DFT results

Formula	Space group	Case	Theory	Remark	Result
InP	F-43m	O on P's site at the In core of the Lomer edge dislocation, Burgers vector 1/2⟨110⟩, line along ⟨110⟩, glide plane (001), core structure: 5/7 ring, one defect per 16.7 Å of line	r2SCAN meta-GGA	this method missed its lab check in Si; includes the potential of a charged line, which depends on the cell; the crystal between the cell's cores is strongly sheared	dislocation binding energy for a Fermi level 0.37 eV above the valence band maximum, positive if attractive 1.62 eV; dislocation binding energy for a Fermi level 0.61 eV above the valence band maximum, positive if attractive 1.62 eV
zinc(II) sulfide	F4̄3m, #216	Li_Zn substitutional defect at a 30° Shockley partial with Zn core, Burgers vector 1/6⟨112⟩, line along ⟨110⟩, glide plane (111), core structure: glide set, unreconstructed, one defect per 15.2 Å of line	r2SCAN meta-GGA	this method missed its lab check in Si; includes the potential of a charged line, which depends on the cell	binding energy to the dislocation in charge state -1 (positive = attractive) 0.87 eV
zinc telluride	F4̄3m, #216	Cd_Zn at the Te core of the 30° Shockley partial dislocation, Burgers vector 1/6⟨112⟩, line direction ⟨110⟩, glide plane (111), lowest-energy core found, one defect per 17.3 Å of line	r2SCAN meta-GGA	this method missed its lab check in Si	dislocation binding energy for a Fermi level 0.44 eV above the valence band maximum, positive if attractive 0.19 eV; dislocation binding energy for a Fermi level 1.64 eV above the valence band maximum, positive if attractive 0.19 eV
GaP	F-43m	Mg on Ga's site at the Ga core of the Lomer edge dislocation, Burgers vector 1/2⟨110⟩, line along ⟨110⟩, glide plane (001), core structure: 5/7 ring, one defect per 15.4 Å of line	HSE06 on r²SCAN geometries	the same calculation in r2SCAN missed its lab check in Si; includes the potential of a charged line, which depends on the cell; the crystal between the cell's cores is strongly sheared	dislocation binding energy for a Fermi level 0.5 eV above the valence band maximum, positive if attractive 0.92 eV; dislocation binding energy for a Fermi level 1.59 eV above the valence band maximum, positive if attractive 0.48 eV
gallium monoarsenide	F4̄3m, #216	As vacancy at the As-core Lomer dislocation, Burgers vector 1/2⟨110⟩, line along ⟨110⟩, glide plane (001), core structure: 5/7 ring, one defect per 16.0 Å of line	dielectric-dependent r²SCAN hybrid on r²SCAN geometries	the same calculation in r2SCAN missed its lab check in Si; includes the potential of a charged line, which depends on the cell; the crystal between the cell's cores is strongly sheared	defect–dislocation binding energy (>0 attractive), Fermi level 47% up the band gap, core charge -1, bulk charge +1 1.70 eV
boron nitride	F4̄3m, #216	substitutional As on the N site at a perfect screw dislocation, b = 1/2⟨110⟩, ξ ∥ ⟨110⟩, lowest-energy core among those found, 10.2 Å of line per defect	r2SCAN meta-GGA	this method missed its lab check in Si	dislocation binding energy for a Fermi level 1.66 eV above the valence band maximum, positive if attractive 1.16 eV; dislocation binding energy for a Fermi level 3.68 eV above the valence band maximum, positive if attractive 1.25 eV
elemental silicon	Fd3̄m, #227	rhodium replacing silicon at the Shockley partial of 90° character, Burgers vector 1/6⟨112⟩, line along ⟨110⟩, glide plane (111), core structure: glide set, with the single-period reconstruction, one defect per 15.4 Å of line	r2SCAN meta-GGA	this method missed its lab check	dislocation binding energy with the Fermi level at the middle of the band gap, positive if attractive, defect charge +1 in the bulk and -1 at the dislocation core 1.28 eV; binding energy to the dislocation in charge state +1 (positive = attractive) 0.75 eV; binding energy to the dislocation in charge state 0 (positive = attractive) 1.13 eV; binding energy to the dislocation in charge state -1 (positive = attractive) 1.66 eV
aluminium antimonide	F4̄3m, #216	O_Sb at the Al core of the 90° Shockley partial dislocation, Burgers vector 1/6⟨112⟩, line along ⟨110⟩, glide plane (111), core structure: glide set, with the double-period reconstruction, one defect per 17.5 Å of line	r2SCAN meta-GGA	this method missed its lab check in Si; the core shifts or is rebuilt, so it depends on the defects' spacing	binding energy to the dislocation in charge state 0 (positive = attractive) 1.13 eV
SiC	F-43m	interstitial Al at the C core of the Lomer edge dislocation, Burgers vector 1/2⟨110⟩, line along ⟨110⟩, glide plane (001), core structure: 5/7 ring, one defect per 12.3 Å of line	r2SCAN meta-GGA	this method missed its lab check in Si; the crystal between the cell's cores is strongly sheared	binding energy to the dislocation in charge state +3 (positive = attractive) 2.09 eV
Ta	Im-3m	Mg on Ta's site at the ⟨100⟩ edge dislocation, Burgers vector ⟨100⟩, line along ⟨011⟩, glide plane (011), one defect per 9.3 Å of line	r²SCAN on PBEsol geometries	this method missed its lab check	defect–dislocation binding energy, positive for attraction 0.64 eV
carbon	Fd3̄m, #227	tungsten replacing carbon at the Shockley partial of 90° character, Burgers vector 1/6⟨112⟩, line along ⟨110⟩, glide plane (111), core structure: glide set, with the double-period reconstruction, one defect per 10.1 Å of line	r2SCAN meta-GGA	this method missed its lab check in Si	dislocation binding energy for a Fermi level 0.01 eV above the valence band maximum, positive if attractive 5.50 eV; dislocation binding energy for a Fermi level 3.88 eV above the valence band maximum, positive if attractive 6.71 eV
gallium(III) antimonide	F4̄3m, #216	interstitial fluorine at the 90° Shockley partial with an gallium core, Burgers vector 1/6⟨112⟩, line along ⟨110⟩, glide plane (111), core structure: glide set, with the double-period reconstruction, one defect per 17.3 Å of line	HSE06 on r²SCAN geometries	the same calculation in r2SCAN missed its lab check in Si; depends on the cell, as carriers may sit on the other dislocation; an electronic state is unsure	dislocation binding energy for a Fermi level 0.1 eV above the valence band maximum, positive if attractive 0.06 eV; dislocation binding energy for a Fermi level 0.68 eV above the valence band maximum, positive if attractive 0.13 eV